DFT results

With r2SCAN, we obtain for the V(O)–Ge(La) center in A-lanthana (q = +1, 4-fold coordinated O site, host O–La bond lengths 2.37–2.45 Å) (remark: such values missed their lab check, which had only other elements) a ΔE_B(La 3d) w.r.t. perfect bulk (initial-state approx., 1 atom, 3.0 Å from defect center) of 0.05 eV, an initial-state E_B(defective) − E_B(pristine) for La 3d, averaged over 2 atoms 3.1 Å from the defect center of 0.16 eV, a ΔE_B(La 3d) w.r.t. perfect bulk (initial-state approx., 1 atom, 3.8 Å from defect center) of 0.17 eV, an initial-state ΔBE(La 3d) w.r.t. perfect crystal (one atom at r = 4.0 Å from defect center, 3rd highest value of 3 site types at this r) of 0.13 eV, a ΔE_B(La 3d) relative to the perfect crystal (initial state, mean of 2 atoms 4.0 Å from the defect centre, 2nd highest value among 3 kinds of site there) of 0.21 eV and an initial-state La 3d core-level binding-energy shift relative to the perfect crystal (single atom 4.0 Å from the defect center, highest value among 3 inequivalent sites at that distance) of 0.26 eV.
Calculations on Si on Al's site next to a vacancy of Al in rhombohedral LaAlO3 (R-3c) (charge -2) with r2SCAN (remark: such values missed their lab check, which had only other elements) yield a ΔE_B(La 3d) w.r.t. perfect bulk (initial-state approx., 1 atom, 2.6 Å from defect center) of -0.20 eV, an initial-state E_B(defective) − E_B(pristine) for Al 2p, averaged over 2 atoms 4.3 Å from the defect center of -0.45 eV, an initial-state E_B(defective) − E_B(pristine) for La 3d, averaged over 3 atoms 4.5 Å from the defect center of -0.25 eV and a ΔE_B(Al 2p) w.r.t. perfect bulk (initial-state approx., 1 atom, 5.8 Å from defect center) of -0.45 eV.